Calculated properties

At the DFT (PBEsol) level, Sr/W co-substituted Pca2₁ HfO2 (Sr on 6.25% of cation sites, W on 6.25% of cation sites) (stress-free cell, one SQS of composition Hf28Sr2W2O64, uniform +P to -P reversal, polar ↔ spacer layers) (remark: the same calculation in r2SCAN+rVV10 missed its lab check; another path to the same state is lower; real films switch at far lower fields) shows an intrinsic coercive field from the path's steepest slope (forward) of 8.7 MV/cm and an intrinsic coercive field from the path's steepest slope (backward) of 11.2 MV/cm.
According to r2SCAN meta-GGA, Ca-substituted polar orthorhombic Hf0.75Zr0.25O2 with Ca on 6.25% of cation sites and 3.12% of the O sites vacant to compensate it (no applied stress, one quasirandom Hf23Zr7Ca2O62 supercell, single-domain homogeneous reversal, Pbcm-mediated, O crossing from one side of the cation planes to the other) (remark: the same calculation in r2SCAN+rVV10 missed its lab check; real films switch at far lower fields) has an intrinsic coercive field from the path's steepest slope (forward) of 19.4 MV/cm and an intrinsic coercive field from the path's steepest slope (backward) of 19.3 MV/cm.
According to r2SCAN meta-GGA, Nd-substituted polar orthorhombic ZrO2 with Nd on 6.25% of cation sites and 1.56% of the O sites vacant to compensate it ((111) film, -2% biaxial strain, Zr30Nd2O63 SQS cell, homogeneous polarization switching with polar and spacer layers interchanged) (remark: the same calculation in r2SCAN+rVV10 missed its lab check; real films switch at far lower fields) has an intrinsic coercive field from the path's steepest slope (forward) of 5.9 MV/cm and an intrinsic coercive field from the path's steepest slope (backward) of 2.8 MV/cm.
According to r2SCAN meta-GGA, polar orthorhombic (Pca21) Hf0.5Zr0.5O2 with Tm on 6.25% of the cation sites and compensating vacancies on 1.56% of the O sites (stress-free, one quasi-random Hf15Zr15Tm2O63 cell, uniform polarization reversal with oxygen crossing the cation planes, through Pbcm) (remark: the same calculation in r2SCAN+rVV10 missed its lab check; real films switch at far lower fields) has an intrinsic coercive field from the path's steepest slope (forward) of 18.1 MV/cm and an intrinsic coercive field from the path's steepest slope (backward) of 17.0 MV/cm.
At the r2SCAN meta-GGA level, polar orthorhombic (Pca21) HfO2 with Y on 12.5% of the cation sites and compensating vacancies on 3.12% of the O sites ((001) film at -2% biaxial strain, one quasi-random Hf28Y4O62 cell, uniform polarization reversal with oxygen crossing the cation planes, through Pbcm) (remark: the same calculation in r2SCAN+rVV10 missed its lab check; real films switch at far lower fields) shows an intrinsic coercive field from the path's steepest slope (forward) of 22.6 MV/cm and an intrinsic coercive field from the path's steepest slope (backward) of 18.6 MV/cm.
At the DFT-LDA level, Y-substituted polar orthorhombic HfO2 with Y on 6.25% of cation sites and 1.56% of the O sites vacant to compensate it (uniform cation-plane-crossing switching path through Pbcm (oxygen crosses), (001) film, ε_biax = +2%, one quasirandom Hf30Y2O63 cell) (remark: the same calculation in r2SCAN+rVV10 missed its lab check; real films switch at far lower fields) shows an intrinsic coercive field from the path's steepest slope (forward) of 17.7 MV/cm and an intrinsic coercive field from the path's steepest slope (backward) of 17.0 MV/cm.
According to DFT (PBEsol), ZrO2 in the polar orthorhombic Pca2_1 structure with Mg replacing 3.12% of the cations and O vacancies on 1.56% (compensating) and 1.56% (uncompensated) of the O sites (no applied stress, one quasirandom Zr31MgO62 supercell, single-domain homogeneous reversal, Pbcm-mediated, O crossing from one side of the cation planes to the other) (remark: the same calculation in r2SCAN+rVV10 missed its lab check; real films switch at far lower fields) has an intrinsic coercive field from the path's steepest slope (forward) of 13.6 MV/cm and an intrinsic coercive field from the path's steepest slope (backward) of 13.2 MV/cm.
According to r2SCAN meta-GGA, polar orthorhombic (Pca21) Hf0.5Zr0.5O2 with Y on 3.12% of the cation sites and H on 1.56% of the anion sites (stress-free, one quasi-random Zr16Hf15YO63H cell, uniform polarization reversal with oxygen crossing the cation planes, through Pbcm) (remark: the same calculation in r2SCAN+rVV10 missed its lab check; real films switch at far lower fields) has an intrinsic coercive field from the path's steepest slope (forward) of 16.0 MV/cm and an intrinsic coercive field from the path's steepest slope (backward) of 15.9 MV/cm.
According to DFT-LDA, w-ZnO with 4.17% Y and 2.08% compensating vacancies on the cation sublattice (zero external stress, single Zn45Y2O48 SQS cell, concerted ferroelectric switching via layered hexagonal geometry) (remark: the same calculation in r2SCAN+rVV10 missed its lab check; includes an atom's hop to another site; real films switch at far lower fields) has an intrinsic coercive field from the path's steepest slope (forward) of 20.4 MV/cm and an intrinsic coercive field from the path's steepest slope (backward) of 20.0 MV/cm.
According to DFT-LDA, wurtzite AlN co-doped with Be (4.17% of cation sites) and Ti (4.17% of cation sites) (zero external stress, single Al44Be2Ti2N48 SQS cell, concerted ferroelectric switching via layered hexagonal geometry) (remark: the same calculation in r2SCAN+rVV10 missed its lab check; real films switch at far lower fields) has an intrinsic coercive field from the path's steepest slope (forward) of 23.8 MV/cm and an intrinsic coercive field from the path's steepest slope (backward) of 23.3 MV/cm.
At the DFT (PBEsol) level, Be-substituted polar orthorhombic ZrO2 with Be on 3.12% of cation sites and 1.56% of the O sites vacant to compensate it ((001) film, 0% biaxial strain, Zr31BeO63 SQS cell, homogeneous polarization switching with polar and spacer layers interchanged) (remark: the same calculation in r2SCAN+rVV10 missed its lab check; real films switch at far lower fields) shows an intrinsic coercive field from the path's steepest slope (forward) of 6.8 MV/cm and an intrinsic coercive field from the path's steepest slope (backward) of 8.0 MV/cm.
At the DFT-LDA level, wurtzite ZnO with Li on 8.33% of the cation sites and Y on 8.33% of the cation sites (stress-free, one quasi-random Zn40Li4Y4O48 cell, uniform polarization reversal through the layered hexagonal structure) (remark: the same calculation in r2SCAN+rVV10 missed its lab check; real films switch at far lower fields) shows an intrinsic coercive field from the path's steepest slope (forward) of 11.6 MV/cm and an intrinsic coercive field from the path's steepest slope (backward) of 12.4 MV/cm.
At the DFT (PBEsol) level, La-substituted polar orthorhombic ZrO2 with La on 6.25% of cation sites and 1.56% of the O sites vacant to compensate it ((111)-oriented film at -1% epitaxial strain, biaxial, one Zr30La2O63 special quasirandom structure, uniform switching through the t-phase) (remark: the same calculation in r2SCAN+rVV10 missed its lab check; real films switch at far lower fields) shows an intrinsic coercive field from the path's steepest slope (forward) of 8.4 MV/cm and an intrinsic coercive field from the path's steepest slope (backward) of 2.9 MV/cm.
At the DFT-LDA level, polar orthorhombic (Pca21) HfO2 with Ca on 3.12% of the cation sites, compensating vacancies on 1.56% of the O sites and uncompensated vacancies on 3.12% of the O sites (stress-free, one quasi-random Hf31CaO61 cell, uniform polarization reversal through the tetragonal structure) (remark: the same calculation in r2SCAN+rVV10 missed its lab check; probably an upper bound; real films switch at far lower fields) shows an intrinsic coercive field from the path's steepest slope (forward) of 13.8 MV/cm and an intrinsic coercive field from the path's steepest slope (backward) of 10.7 MV/cm.
At the r2SCAN+rVV10 level, polar orthorhombic ZrO2 (space group Pca2_1) with compensating V_O on 1.56% of O sites and Al on 6.25% of cation sites, the dopants filling adjacent cation planes normal to the b axis in turn (Zr30Al2O63 cell at zero stress, coherent polarization reversal along the Pbcm pathway, O ions moving across the cation planes) (remark: this method missed its lab check; real films switch at far lower fields) shows an intrinsic coercive field from the path's steepest slope (forward) of 13.5 MV/cm and an intrinsic coercive field from the path's steepest slope (backward) of 15.5 MV/cm.
At the r2SCAN+rVV10 level, wurtzite GaN co-doped with Zn (8.33% of cation sites) and Zr (8.33% of cation sites) ((0001) epitaxial film, biaxial strain of +2%, alloy modelled by one Ga40Zn4Zr4N48 SQS, spatially uniform P reversal passing through hexagonal BN-like layers) (remark: this method missed its lab check; real films switch at far lower fields) shows an intrinsic coercive field from the path's steepest slope (forward) of 29.8 MV/cm and an intrinsic coercive field from the path's steepest slope (backward) of 30.0 MV/cm.